DFT results

According to LAK on r2SCAN geometries, an O atom (neighbours Zn at 1.89 Å (which has 3 O), Zn at 1.89 Å (4 O), In at 2.11 Å (4 O); 4.36 Å from the defect) at an O vacancy holding one H (charge 0; as H on metal; the missing O was bonded to 3 In; nearest metals In at 2.2 Å, In at 2.3 Å, In at 2.4 Å, Zn at 3.2 Å and In at 3.7 Å) in amorphous InGaZnO$_{4}$ with a low mass density of 4.75 g cm⁻³ (remark: not checked against measurements; a learned potential made the glass; it may ionize in a larger cell; this form is never the stable one in HSE06) has an isotropic ¹⁷O hyperfine coupling of -34.6 MHz, a principal ¹⁷O hyperfine value (smallest in size) of -27.7 MHz, a principal ¹⁷O hyperfine value (middle in size) of -28.2 MHz and a principal ¹⁷O hyperfine value (largest in size) of -48.0 MHz.